Computed values

amorphous In-Zn-O with In:Zn = 1:2, In atom (bonded to 6 O at 2.08 to 2.42 Å), defect-free quenched configuration #4; r2SCAN (remark: such values missed their lab check, which had only other elements; a learned potential made the glass); quadrupole coupling C_Q of ¹¹⁵In: -138 MHz; field-gradient asymmetry η: 0.52